Simulation summary

dried amorphous SiO2, with strained, exposed Si and 1.4 free OH per nm², (cyclopentadienyl)tris(dimethylamido)hafnium adsorbed, 1.45 nm² cell
functional: r2SCAN+rVV10
remark: not checked against measurements; one patch of a glass that a learned potential made; the adsorbed molecule has a nearly broken bond; the slab has a lower form
molecular adsorption energy (negative if bound): -3.59 eV